DFT results

Q: What does r²SCAN with HSE06's shift give for glassy 83TiO2·11.7Al2O3·5.3Nb2O5 (remark: a learned potential made the glass)?
A: The theoretical Tauc bandgap E_g is 4.12 eV and the real part of the refractive index at 633 nm is 2.282.

Task: estimate the r²SCAN with HSE06's shift result for amorphous Si57Al30Y13 oxynitride with 30% N (remark: a learned potential made the glass).
Answer: theoretical Tauc bandgap E_g 5.08 eV and real part of the refractive index at 633 nm 1.773

Q: What does r²SCAN with HSE06's shift give for glassy 65SiO2·25La2O3·10TiO2 (remark: a learned potential made the glass)?
A: The theoretical Tauc bandgap E_g is 4.81 eV and the real part of the refractive index at 633 nm is 1.810.

Task: estimate the r²SCAN with HSE06's shift result for amorphous As50Sb9Sn9Te32 (remark: a learned potential made the glass; this method failed a lab check: Tauc gap, between like materials).
Answer: theoretical Tauc bandgap E_g 0.371 eV

Q: What does r²SCAN with HSE06's shift give for non-crystalline La13.6Hf13.2Zr10.9O49.9N12.5 (remark: a learned potential made the glass)?
A: The theoretical Tauc bandgap E_g is 3.70 eV and the real part of the refractive index at 633 nm is 2.227.

Q: What does r²SCAN with HSE06's shift give for glassy 27.4Bi2O3·47.1PbO·25.5BaO (remark: a learned potential made the glass)?
A: The theoretical Tauc bandgap E_g is 2.87 eV and the real part of the refractive index at 633 nm is 2.238.

Q: What does r²SCAN with HSE06's shift give for amorphous Hf56Lu30Ta14 oxide (remark: a learned potential made the glass)?
A: The theoretical Tauc bandgap E_g is 5.17 eV and the real part of the refractive index at 633 nm is 2.046.

Task: estimate the r²SCAN with HSE06's shift result for glassy Si0.8Zr0.09B0.06Ca0.05O0.349N1.047 (remark: a learned potential made the glass).
Answer: theoretical Tauc bandgap E_g 3.60 eV and real part of the refractive index at 633 nm 1.972

Task: estimate the r²SCAN with HSE06's shift result for amorphous Si79B21 oxynitride with 20% N (remark: a learned potential made the glass).
Answer: theoretical Tauc bandgap E_g 5.73 eV and real part of the refractive index at 633 nm 1.557

Task: estimate the r²SCAN with HSE06's shift result for glassy Al0.59Si0.41O0.766N0.626 (remark: a learned potential made the glass).
Answer: theoretical Tauc bandgap E_g 4.71 eV and real part of the refractive index at 633 nm 1.831

Q: What does r²SCAN with HSE06's shift give for glassy Si0.66Al0.34O0.822N0.672 (remark: a learned potential made the glass)?
A: The theoretical Tauc bandgap E_g is 5.34 eV and the real part of the refractive index at 633 nm is 1.797.

Q: What does r²SCAN with HSE06's shift give for amorphous Sb56Si14S30 (remark: a learned potential made the glass; this method failed a lab check: Tauc gap, between like materials)?
A: The theoretical Tauc bandgap E_g is 0.262 eV.

Q: What does r²SCAN with HSE06's shift give for glassy 50ZrO2·30TiO2·20BaO (remark: a learned potential made the glass)?
A: The theoretical Tauc bandgap E_g is 4.58 eV and the real part of the refractive index at 633 nm is 2.105.

Q: What does r²SCAN with HSE06's shift give for amorphous Ge29Se71 (remark: a learned potential made the glass; this method failed a lab check: Tauc gap, between like materials)?
A: The theoretical Tauc bandgap E_g is 1.69 eV.

Q: What does r²SCAN with HSE06's shift give for amorphous Ti50Te50 oxide (remark: a learned potential made the glass)?
A: The theoretical Tauc bandgap E_g is 3.75 eV and the real part of the refractive index at 633 nm is 2.257.

Task: estimate the r²SCAN with HSE06's shift result for glassy Ge8Sb35Te10Se47 (remark: a learned potential made the glass; this method failed a lab check: Tauc gap, between like materials).
Answer: theoretical Tauc bandgap E_g 1.01 eV